Calculated properties

Fe2PtCu2Ni2 [#12] by MACE-MPA-0 (machine-learned potential) → shear modulus (Hill average) 68.49 GPa, Young's modulus (Hill average) 181.4 GPa, Poisson's ratio (Hill average) 0.325, longitudinal speed of sound in a polycrystal 4.985 km/s, transverse speed of sound in a polycrystal 2.540 km/s, elastic Debye temperature 366.9 K
Cd3Hg2Zn3S8 [P3m1] by PET-MAD-S 1.6+D3(BJ) (machine-learned potential) → shear modulus (Hill average) 18.33 GPa, Young's modulus (Hill average) 50.24 GPa, elastic constant C11 85.77 GPa, elastic constant C12 52.31 GPa, elastic constant C13 48.25 GPa, elastic constant C33 118.8 GPa
La2AgAuIn4 [#38] by PET-OMat-S (machine-learned potential) → shear modulus (Hill average) 30.62 GPa, Young's modulus (Hill average) 78.58 GPa, Poisson's ratio (Hill average) 0.283, longitudinal speed of sound in a polycrystal 3.447 km/s, transverse speed of sound in a polycrystal 1.896 km/s, elastic Debye temperature 214.1 K
ScAuGa [#189] by SevenNet-0 (machine-learned potential) → shear modulus (Hill average) 16.18 GPa, Young's modulus (Hill average) 46.12 GPa, elastic constant C11 127.1 GPa, elastic constant C12 93.15 GPa, elastic constant C13 94.94 GPa, elastic constant C33 110.7 GPa
Ag2HgSiSe2Te2 [#8], Cm order with 58% unlike pairs by PET-MAD-S 1.6 (machine-learned potential) → shear modulus (Hill average) 13.53 GPa, Young's modulus (Hill average) 36.78 GPa, highest zone-centre vibration of the computed cell 383.6 cm⁻¹, energy relative to the Fmm2 order -1.131 meV/atom, Poisson's ratio (Hill average) 0.360, longitudinal speed of sound in a polycrystal 3.150 km/s
HfMo3C2N2 [#166] by PET-OMat-S (machine-learned potential) → shear modulus (Hill average) 75.99 GPa, Young's modulus (Hill average) 210.2 GPa, elastic constant C11 437.5 GPa, elastic constant C12 219.6 GPa, elastic constant C13 276.3 GPa, elastic constant C33 310.4 GPa
UNiBi2 [#129] by PET-OMat-S (machine-learned potential) (remark: not the ground state) → shear modulus (Hill average) 23.79 GPa, Young's modulus (Hill average) 64.00 GPa, elastic constant C11 106.4 GPa, elastic constant C12 74.10 GPa, elastic constant C13 38.57 GPa, elastic constant C33 108.5 GPa
Mn4Ir2Co [#166] by PET-OMat-S (machine-learned potential) → shear modulus (Hill average) 45.79 GPa, Young's modulus (Hill average) 123.5 GPa, elastic constant C11 223.8 GPa, elastic constant C12 116.8 GPa, elastic constant C13 89.94 GPa, elastic constant C33 196.0 GPa
Sc2MoO6 [#121] by PET-OMAD-S (machine-learned potential) → shear modulus (Hill average) 54.03 GPa, Young's modulus (Hill average) 145.0 GPa, elastic constant C11 191.7 GPa, elastic constant C12 148.5 GPa, elastic constant C13 109.8 GPa, elastic constant C33 254.8 GPa
Ru2IrCo3Ni2 [#47] by PET-OMat-S (machine-learned potential) → shear modulus (Hill average) 115.5 GPa, Young's modulus (Hill average) 293.4 GPa, Poisson's ratio (Hill average) 0.270, longitudinal speed of sound in a polycrystal 5.574 km/s, transverse speed of sound in a polycrystal 3.128 km/s, elastic Debye temperature 451.3 K
K2InBiI6 [#146] by MACE-MPA-0 (machine-learned potential) → shear modulus (Hill average) 4.01 GPa, Young's modulus (Hill average) 10.86 GPa, elastic constant C11 19.90 GPa, elastic constant C12 11.06 GPa, elastic constant C13 10.80 GPa, elastic constant C33 12.58 GPa
NiAu6Al [#123] by MACE-MPA-0 (machine-learned potential) → shear modulus (Hill average) 24.36 GPa, Young's modulus (Hill average) 68.95 GPa, elastic constant C11 160.8 GPa, elastic constant C12 120.3 GPa, elastic constant C13 125.0 GPa, elastic constant C33 157.3 GPa
Zr2Pt7 [#12] by MACE-MPA-0 (machine-learned potential) → shear modulus (Hill average) 65.33 GPa, Young's modulus (Hill average) 176.0 GPa, Poisson's ratio (Hill average) 0.347, longitudinal speed of sound in a polycrystal 4.107 km/s, transverse speed of sound in a polycrystal 1.989 km/s, elastic Debye temperature 257.3 K
ordered Sn1.5Si1.5Pb2 [#44] by PET-OMAD-S (machine-learned potential) → shear modulus (Hill average) 13.21 GPa, Young's modulus (Hill average) 35.85 GPa, Poisson's ratio (Hill average) 0.357, longitudinal speed of sound in a polycrystal 3.011 km/s, transverse speed of sound in a polycrystal 1.419 km/s, elastic Debye temperature 149.6 K
rock-salt InN [Fm-3m], on the lattice of HfN by DFT (PBEsol) → shear modulus (Hill average) 140.8 GPa, Young's modulus (Hill average) 362.7 GPa, elastic constant C11 481.9 GPa, elastic constant C12 187.7 GPa, elastic constant C44 136.7 GPa
HfTa4Fe [C2/m] by SevenNet-0 (machine-learned potential) (remark: doubtful: it relaxed to a cell whose proportions differ from the given one's by over 8%) → shear modulus (Hill average) 26.38 GPa, Young's modulus (Hill average) 75.21 GPa, Poisson's ratio (Hill average) 0.425, longitudinal speed of sound in a polycrystal 3.691 km/s, transverse speed of sound in a polycrystal 1.329 km/s, elastic Debye temperature 172.3 K
Cu2CdSnS2Se2 [#5] by PET-MAD-S 1.6 (machine-learned potential) → shear modulus (Hill average) 21.37 GPa, Young's modulus (Hill average) 57.49 GPa, highest zone-centre vibration of the computed cell 315.1 cm⁻¹, energy relative to the Fmm2 order 1.865 meV/atom, Poisson's ratio (Hill average) 0.345, longitudinal speed of sound in a polycrystal 4.140 km/s
W2Cr3N5 [#187] by PET-OMat-S (machine-learned potential) → shear modulus (Hill average) 130.8 GPa, Young's modulus (Hill average) 318.9 GPa, elastic constant C11 424.4 GPa, elastic constant C12 65.05 GPa, elastic constant C13 38.13 GPa, elastic constant C33 582.0 GPa
CaMn3SiGe3O12 [R-3] by PET-OMat-S (machine-learned potential) (remark: not the ground state) → shear modulus (Hill average) 109.2 GPa, Young's modulus (Hill average) 274.6 GPa, elastic constant C11 341.5 GPa, elastic constant C12 116.7 GPa, elastic constant C13 107.0 GPa, elastic constant C33 352.3 GPa
Fe14CoPt [I4/mmm] by EAM (force field) → shear modulus (Hill average) 82.93 GPa, Young's modulus (Hill average) 216.7 GPa, elastic constant C11 246.7 GPa, elastic constant C12 156.9 GPa, elastic constant C13 156.3 GPa, elastic constant C33 245.7 GPa
CaCrCl6 [#148] by HSE06 hybrid DFT → shear modulus (Hill average) 11.83 GPa, Young's modulus (Hill average) 29.49 GPa, elastic constant C11 31.73 GPa, elastic constant C12 6.84 GPa, elastic constant C13 14.91 GPa, elastic constant C33 43.37 GPa
Ga2Al5P7 [#160] by SevenNet-l3i5+D3(BJ) (machine-learned potential) → shear modulus (Hill average) 41.43 GPa, Young's modulus (Hill average) 107.9 GPa, elastic constant C11 156.1 GPa, elastic constant C12 63.11 GPa, elastic constant C13 52.31 GPa, elastic constant C33 168.3 GPa
PtPd2Al [#123] by PET-OMat-S (machine-learned potential) → shear modulus (Hill average) 54.92 GPa, Young's modulus (Hill average) 149.8 GPa, elastic constant C11 215.1 GPa, elastic constant C12 172.2 GPa, elastic constant C13 157.6 GPa, elastic constant C33 239.4 GPa
ordered Cs1.5Na0.5AuSb [#6] by DFT (PBEsol) → shear modulus (Hill average) 4.48 GPa, Young's modulus (Hill average) 12.17 GPa, Poisson's ratio (Hill average) 0.358, longitudinal speed of sound in a polycrystal 1.849 km/s, transverse speed of sound in a polycrystal 0.870 km/s